DFT results

At the GGA-PBEsol level, the band of the Ge-H stretch of GeH bonded to Ge and two Si (one mode per cell) at the reacting site before the step Cl* + H* → HCl(g) (at two bonded surface atoms (Ge-Cl and Ge-H)) on otherwise H-saturated Si(110) surface (1.3 nm² per periodic cell) (remark: not checked against measurements) shows an infrared intensity (per cell, field normal to the surface) of 9.2 km/mol.

At the r2SCAN+rVV10 level, the band of the bend of CH bonded to two C and Hf (mixed with the C-C stretch of CH bonded to two C and Hf; the highest in wavenumber of 5 such; 2 modes per cell) at the reacting site before the step O-Hf(C5H5)(NMe2)2* → O-HfH(C5H5)(NMe2)* + MeN=CH2 (earlier: HfCp(NMe2)3 binds at O-H and loses NMe2 as HNMe2) on α-cristobalite SiO₂(101) with a single-silanol density of 4.9 nm⁻² (1.6 nm² per periodic cell) (remark: not checked against measurements) shows an infrared intensity (per cell, field normal to the surface) of 2.7 km/mol.